Computed values

We ran r²SCAN+U on a (001) slab of K2NiZr2F12·6H2O in P21/c (outermost layer H, subsurface 2 F, from the bulk band edges) and found that its VBM depth below vacuum is 7.7 eV.
We ran r²SCAN on a (110) slab of Ba2Sc2O5 in C2/c (outermost layer a half layer of O, subsurface O and Ba, from the bulk band edges) and found that its CBM depth below vacuum is 1.1 eV.
We ran r²SCAN on a (100) slab of YScCu in Pnma (outermost layer Cu, subsurface Sc) and found that its outward displacement of the outermost Cu atoms relative to the slab centre is -0.36 angstrom.
We ran r²SCAN on the (001) surface of Li2Sm2Ge3 in Cmcm (ending in LiGe over Sm2Ge) and found that its outward displacement of the outermost Ge atoms relative to the slab centre is -0.01 angstrom and its outward displacement of the outermost Li atoms relative to the slab centre is 0.26 angstrom.
When the (110) surface of CaCu5Al7 in Imm2 (ending in half a plane of Al over Al and Cu3Al and, on the other side, ending in half a plane of Al over CaCu2Al2) is calculated with r²SCAN, the mean surface excess energy per unit area is 1.38 J/m^2 and the directionally averaged mean tensile surface stress f is 0.8 N/m.
We ran r²SCAN on a (0001) slab of HfZr3N4 in R-3m (outermost layer a half layer of Hf, subsurface N) and found that its surface energy is 3.0 J/m^2.
When a (001) slab of WMo2 in Fmmm (outermost layer Mo, subsurface W) is calculated with r²SCAN, the mean tensile surface stress (τ_11 + τ_22)/2 is 2.9 N/m.
When Pd on Na's site in Na2PdO2 in Immm is calculated with r²SCAN with HSE06 band edges, the unpaired-spin count for q = +1 is 0.00, the unpaired-spin count for q = 0 is 1 and the unpaired-spin count for q = -1 is 0.00.
When a (010) slab of Pb4Zr3TiO12 in Cm (outermost layer a half layer of Pb2Zr2O2, subsurface O, from the bulk band edges) is calculated with r²SCAN, the CBM depth below vacuum is 1.7 eV.
When GeSb2Se4 in R-3m is calculated with r²SCAN+rVV10, the exfoliation energy is 19.6 meV/Å^2, the exfoliation energy is 39 meV atom⁻¹ and the ionization potential of the 2D sheet is 5.44 eV.
When H in an interstitial position in RuPS in P21/c (at the chemical potential limit most favorable to the defect) is calculated with r²SCAN with HSE06 band edges, the defect formation energy of the +1 charge state for E_F at the valence band edge is 0.92 eV, the defect formation energy of the 0 charge state for E_F at the valence band edge is 1.99 eV and the defect formation energy of the -1 charge state for E_F at the valence band edge is 3.16 eV.
We ran r²SCAN+rVV10 with HSE06 band edges on S vacancy in Ge2SiS4 in P21/c (site 4e at 0.25 0.54 0.41, in the growth that favours it most) (remark: further charges may be stable) and found that its defect formation energy of the +2 charge state for E_F at the valence band edge is -0.27 eV, its defect formation energy of the +1 charge state for E_F at the valence band edge is 1.25 eV and its defect formation energy of the 0 charge state for E_F at the valence band edge is 1.70 eV.